DFT results

crystal	symmetry	functional	remark	ω$_{max}$(Γ) [cm-1]
rhombohedral MgCd$_{2}$HgTe$_{4}$	R3m, no. 160	GGA-PBEsol	without LO-TO splitting	256
monoclinic Ta$_{5}$Mo$_{3}$	C2/m, no. 12	PET-MAD-S 1.6 (machine-learned potential)	without LO-TO splitting	214
Ag2Cu3Al2	C2/m	MACE-MPA-0 (machine-learned potential)	without LO-TO splitting	258
orthorhombic IrIn$_{3}$	Cmcm, no. 63	GGA-PBEsol	without LO-TO splitting	171